compound, symmetry, case, theory, remark, result
BaCdOPo (11-20) surface, "P6_3mc, no. 186", film 11.1 angstroms in thickness, HISS, -, electron affinity 2.62 eV
Mn3Ga4 (0001) surface, "R-3m, no. 166", film 6.5 angstroms in thickness, PET-OMat-S (machine-learned potential), -, surface energy 1.14 J/m2
IrF4, Fdd2, "(010) surface, 16.7 Å film", HSE, -, ionization potential 7.54 eV
beta-yttrium disilicate, -, "ruthenium at the silicon position (Ru(Si)), 10% Ru doping", LDA, doubtful, calculated widest gap near the Fermi level 2.152 eV
LaIr2GaGe, P4/nmm, "neutral Ga-on-Ge antisite, 30-atom cell", HISS, -, density of states within about 0.4 eV of the Fermi level 0.428 states/eV per atom
NiAu5In4, "P-1, no. 2", "silver at the indium position (Ag(In)) (next to 4 Au and 2 Ni), 1 of 12 replaced", SOGGA, doubtful: it includes the strain energy of another functional's geometry, substitution energy 1.05 eV
Co2Ga2Sn, "P-3m1, no. 164", -, HSE, doubtful: it includes the strain energy of another functional's geometry, formation energy 0.09 eV/atom
CoRhCu2Al4, Cmm2, -, HSE, -, calculated band gap 0.00 eV
Ca2VO3, "Immm, no. 71", "chlorine at the oxygen position (Cl(O)) (site 1 of 2), 1 of 24 replaced", GGA-PBEsol, -, net spin moment of the cell 1 μB; largest spin moment on one atom 2.448 μB
MgLa14Bi, P4/mmm, "neutral La vacancy (site 1 of 5), 32-atom cell, from the pure elements", HSE, doubtful: it includes the strain energy of another functional's geometry, formation energy 1.39 eV
MgZn2S2Te, "Imm2, no. 44", -, LDA, -, hole mass (harmonic mean over directions) 0.574 m_e
TiCu2, Cmcm, "(100) surface, 3.9 Å film", WC, -, density of states within about 0.4 eV of the Fermi level 1.101 states/eV per atom
Ti9Zn3C2N, "P-3m1, no. 164", -, r2SCAN+D3(BJ), -, formation energy -0.74 eV/atom
Sc2Pt9Zn, "P4/mmm, no. 123", "neutral missing scandium atom (v(Sc)), 24-atom cell, chemical potentials of the pure elements", r2SCAN+SOC, doubtful: it includes the strain energy of another functional's geometry, formation energy 5.58 eV
La2ScPt4Ga3, "P-4m2, no. 115", "neutral missing platinum atom (v(Pt)) (site 3 of 3), 30-atom host supercell", GGA-PBEsol, -, density of states within about 0.4 eV of the Fermi level 0.707 states/eV per atom
BaRuIrGe2 (100) surface, "I-4m2, no. 119", film 17.1 angstroms in thickness, GGA-PBEsol, -, density of states within about 0.2 eV of the Fermi level 0.522 states/eV per atom
C15 ZrCo2, Fd-3m, "Y substituting for Zr, 1 in 8", r2SCAN+rVV10, -, density of states within about 0.4 eV of the Fermi level 1.189 states/eV per atom
Na2SnI3Cl, "Amm2, no. 38", -, GGA-PBEsol, -, hole mass (harmonic mean over directions) 1.107 m_e; shear modulus (Hill average) 7.04 GPa; Young's modulus (Hill average) 17.87 GPa; highest zone-centre vibration of the computed cell 170.3 cm⁻¹; energy of mixing from Na2SnI4 and Na2SnCl4 in the Cmmm structure 12.18 meV/atom; Poisson's ratio (Hill average) 0.270
MgSc2Se (11-20) surface, "R-3m, no. 166", film 3.6 angstroms in thickness, GGA-PBEsol, -, surface energy 1.05 J/m2
CrCdO6I (11-20) surface, "P312, no. 149", film 5.1 angstroms in thickness, GGA-PBEsol, not the ground state, calculated band gap 0.46 eV
AlB5N6 (100) surface, "C2, no. 5", film 11.9 angstroms in thickness, GGA-PBEsol, doubtful: the cell isn't fully relaxed, calculated smallest direct gap 2.016 eV
Ti2IrAl3, "P6_3/mmc, no. 194", "neutral missing titanium atom (v(Ti)), 36-atom host supercell", PBEsol+DMFT, -, largest lasting moment of a d shell in the paramagnet 0.436 μB; largest instantaneous moment of a d shell 1.660 μB
Ga4Al3N5P2, "Cm, no. 8", "neutral missing gallium atom (v(Ga)) (site 2 of 4), 28-atom cell, chemical potentials of the pure elements", PET-OMat-S (machine-learned potential), -, formation energy 5.44 eV
Pt2AgSn4, "R-3m, no. 166", "neutral silver-on-platinum antisite (Ag(Pt)), 28-atom host supercell", GGA-PBEsol, -, mean outward shift of the defect site's first shell of neighbours 0.052 Å; largest shift of a host atom 0.096 Å